Calculated properties

[r2SCAN shifted to the HSE06 gap] orthorhombic Sr₃P₃O₁₀Cl (Pnma): onset of direct absorption at 1 per μm = 7.37 eV, calculated onset above band gap = 0.33 eV, onset of direct absorption at 10 per μm = 8.70 eV, direct absorption at 589 nm = 0.00 per μm, efficiency of an ideal solar cell 0.5 μm thick by direct absorption = 0.0 %
[r2SCAN+U+rVV10 shifted to the HSE06 gap] RbCo2CrCl8 (R-3): onset of direct absorption at 1 per μm = 3.01 eV, calculated onset above band gap = 0.03 eV, onset of direct absorption at 10 per μm = 3.12 eV, direct absorption at 589 nm = 0.00 per μm, efficiency of an ideal solar cell 0.5 μm thick by direct absorption = 4.3 %
[r2SCAN+rVV10 shifted to the HSE06 gap] cis-diamminedichloroplatinum(II): onset of direct absorption at 1 per μm = 4.58 eV, calculated onset above band gap = 1.41 eV, onset of direct absorption at 10 per μm = 5.08 eV, direct absorption at 589 nm = 0.00 per μm, efficiency of an ideal solar cell 0.5 μm thick by direct absorption = 0.2 %
[r2SCAN+rVV10 shifted to the HSE06 gap] monoclinic C₃H₅N₂NaO₄S (P2₁/c): onset of direct absorption at 1 per μm = 6.30 eV, calculated onset above band gap = 0.02 eV, onset of direct absorption at 10 per μm = 6.41 eV, direct absorption at 589 nm = 0.00 per μm, efficiency of an ideal solar cell 0.5 μm thick by direct absorption = 0.0 %
[r2SCAN+U shifted to the HSE06 gap] triclinic CoFeP₂O₇ (P1): onset of direct absorption at 1 per μm = 3.76 eV, calculated onset above band gap = 0.04 eV, onset of direct absorption at 10 per μm = 6.57 eV, direct absorption at 589 nm = 0.00 per μm, efficiency of an ideal solar cell 0.5 μm thick by direct absorption = 0.2 %
[r2SCAN shifted to the HSE06 gap] rhombohedral Cs₆CaF₈ (R3̄): onset of direct absorption at 1 per μm = 7.49 eV, calculated onset above band gap = 0.16 eV, onset of direct absorption at 10 per μm = 7.89 eV, direct absorption at 589 nm = 0.00 per μm, efficiency of an ideal solar cell 0.5 μm thick by direct absorption = 0.0 %
[r2SCAN+rVV10 shifted to the HSE06 gap] orthorhombic Cs₂CaBr₃Cl (Immm): onset of direct absorption at 1 per μm = 5.91 eV, calculated onset above band gap = 0.10 eV, onset of direct absorption at 10 per μm = 6.48 eV, direct absorption at 589 nm = 0.00 per μm, efficiency of an ideal solar cell 0.5 μm thick by direct absorption = 0.0 %
[r2SCAN+U+rVV10 shifted to the HSE06 gap] monoclinic RbCuCoCl₄ (P2₁/m): onset of direct absorption at 1 per μm = 3.48 eV, calculated onset above band gap = 0.17 eV, onset of direct absorption at 10 per μm = 3.56 eV, direct absorption at 589 nm = 0.00 per μm, efficiency of an ideal solar cell 0.5 μm thick by direct absorption = 1.6 %
[r2SCAN shifted to the HSE06 gap] monoclinic InWO₄Cl (C2/m): onset of direct absorption at 1 per μm = 5.70 eV, calculated onset above band gap = 0.10 eV, onset of direct absorption at 10 per μm = 6.00 eV, direct absorption at 589 nm = 0.00 per μm, efficiency of an ideal solar cell 0.5 μm thick by direct absorption = 0.0 %
[r2SCAN shifted to the HSE06 gap] trigonal CaTi(PO₄)₂ (P3̄m1): onset of direct absorption at 1 per μm = 3.92 eV, calculated onset above band gap = 0.18 eV, onset of direct absorption at 10 per μm = 4.24 eV, direct absorption at 589 nm = 0.00 per μm, efficiency of an ideal solar cell 0.5 μm thick by direct absorption = 0.1 %
[r2SCAN+rVV10 shifted to the HSE06 gap] monoclinic NaTl₅Cl₆ (C2/m): onset of direct absorption at 1 per μm = 3.39 eV, calculated onset above band gap = 0.07 eV, onset of direct absorption at 10 per μm = 4.08 eV, direct absorption at 589 nm = 0.00 per μm, efficiency of an ideal solar cell 0.5 μm thick by direct absorption = 1.7 %
[r2SCAN+rVV10 shifted to the HSE06 gap] PbZnCl4 (I41/amd): onset of direct absorption at 1 per μm = 5.10 eV, calculated onset above band gap = 0.08 eV, onset of direct absorption at 10 per μm = 5.18 eV, direct absorption at 589 nm = 0.00 per μm, efficiency of an ideal solar cell 0.5 μm thick by direct absorption = 0.0 %